DFT results

* CsNa<sub>2</sub>SbSe<sub>4</sub> (I-42m), neutral Cs vacancy, vs. pure elements, 32 atoms/cell: HSE06 (remark: doubtful: it includes the strain energy of another functional's geometry) E<sub>f</sub> 4.38 eV
* Sc2GaAl2N5 (R-3m), neutral Sc vacancy, 40-atom cell, from the pure elements: PBEsol E<sub>f</sub> 8.71 eV
* Ta2V3Ni (R-3m), neutral Ta-on-V antisite, 24-atom cell, from the pure elements: MACE-MPA-0 (machine-learned potential) E<sub>f</sub> 0.56 eV
* Ba<sub>2</sub>Cu<sub>4</sub>Sb<sub>3</sub>Sn (P-4m2), neutral Sb vacancy (5-fold site), vs. pure elements, 30 atoms/cell: HSE06 (remark: doubtful: it includes the strain energy of another functional's geometry) E<sub>f</sub> 2.88 eV
* Hf2SnGeO8 (P2/m), neutral H interstitial, 24-atom cell, from the pure elements: r2SCAN+D3(BJ) E<sub>f</sub> 1.25 eV
* MgRh4Zn3 (R-3m), neutral Rh-on-Mg antisite, 32-atom cell, from the pure elements: PBEsol E<sub>f</sub> 1.37 eV
* CrHf<sub>4</sub>N<sub>5</sub> (R-3m), neutral Cr vacancy, vs. pure elements, 40 atoms/cell: PBEsol E<sub>f</sub> 0.40 eV
* Al<sub>5</sub>Sc<sub>2</sub>Zr (I4/mmm), neutral antisite Zr on the Sc sublattice, vs. pure elements, 32 atoms/cell: PET-OMat-S (machine-learned potential) E<sub>f</sub> 0.01 eV
* S<sub>7</sub>SeTaW<sub>3</sub> (Pm), neutral antisite Se on the W sublattice (next to 5 S and 1 Se), vs. pure elements, 24 atoms/cell: HSE06+D3(BJ) (remark: doubtful: it includes the strain energy of another functional's geometry) E<sub>f</sub> 5.99 eV
* OPb<sub>3</sub>Zr<sub>5</sub> (P6<sub>3</sub>/mcm), neutral Zr vacancy (17-fold site), vs. pure elements, 36 atoms/cell: PBEsol E<sub>f</sub> 1.48 eV
* Ge<sub>11</sub>Sn (Pmm2), neutral Ge vacancy (site 3 of 7), supercell of 24 atoms, under germanium-rich conditions: r2SCAN (remark: doubtful) E<sub>f</sub> 2.08 eV
* ScAlCl6 (R3), neutral Al-on-Sc antisite, 32-atom cell, from the pure elements: r2SCAN+D3(BJ) E<sub>f</sub> 2.62 eV
* scandium monoselenide (P6<sub>3</sub>/mmc), neutral Se vacancy, supercell of 36 atoms, under scandium-rich conditions: PBEsol E<sub>f</sub> 1.09 eV
* Au<sub>3</sub>In<sub>4</sub> (C2/m), neutral interstitial B, supercell of 28 atoms, under gold-rich conditions: r2SCAN E<sub>f</sub> 2.77 eV
* BCo<sub>6</sub>Ge<sub>2</sub> (P-62m), neutral antisite B on the Ge sublattice, vs. pure elements, 27 atoms/cell: r2SCAN+rVV10 (remark: doubtful: it includes the strain energy of another functional's geometry) E<sub>f</sub> 0.19 eV
* GeO<sub>16</sub>SiSn<sub>12</sub> (P3m1), neutral Sn vacancy (site 3 of 4), vs. pure elements, 30 atoms/cell: HSE06 (remark: doubtful: it includes the strain energy of another functional's geometry) E<sub>f</sub> 3.73 eV
* GeNiPt<sub>5</sub>Si<sub>2</sub> (C2), neutral antisite Si on the Ge sublattice, vs. pure elements, 36 atoms/cell: PBEsol E<sub>f</sub> -0.88 eV
* Ga<sub>4</sub>Ge<sub>3</sub>Sr<sub>2</sub>Zn (P-4m2), neutral Zn self-interstitial, vs. pure elements, 40 atoms/cell: r2SCAN E<sub>f</sub> 1.98 eV
* Ge<sub>3</sub>PdPt<sub>7</sub>Si<sub>5</sub> (Pm), neutral Pt vacancy (next to 4 Ge, 4 Pt and 2 Si), vs. pure elements, 32 atoms/cell: HSE06 (remark: doubtful: it includes the strain energy of another functional's geometry) E<sub>f</sub> 1.51 eV
* C<sub>3</sub>Hf<sub>2</sub>Zr (C2/m), neutral C vacancy (next to 3 Hf and 3 Zr), vs. pure elements, 24 atoms/cell: HSE06 (remark: doubtful: it includes the strain energy of another functional's geometry) E<sub>f</sub> 1.36 eV
* Pd<sub>3</sub>S<sub>4</sub> (Fd-3m), neutral Pd self-interstitial, supercell of 56 atoms, under sulfur-rich conditions: HSE06 (remark: doubtful: it includes the strain energy of another functional's geometry) E<sub>f</sub> 1.19 eV
* Al<sub>2</sub>Co<sub>4</sub>NbTi (P-4m2), neutral antisite Al on the Ti sublattice, vs. pure elements, 32 atoms/cell: TM (remark: doubtful: it includes the strain energy of another functional's geometry) E<sub>f</sub> -0.16 eV
* NiPtSi<sub>8</sub>Ti<sub>6</sub> (Pm), neutral Ti vacancy (site 3 of 6), vs. pure elements, 32 atoms/cell: PET-MAD-S 1.6 (machine-learned potential) E<sub>f</sub> 2.73 eV
* Al<sub>6</sub>NbNi<sub>3</sub>Ta<sub>2</sub> (Cm), neutral antisite Nb on the Al sublattice (site 3 of 6), vs. pure elements, 36 atoms/cell: vdW-DF2 (remark: doubtful: it includes the strain energy of another functional's geometry) E<sub>f</sub> 0.02 eV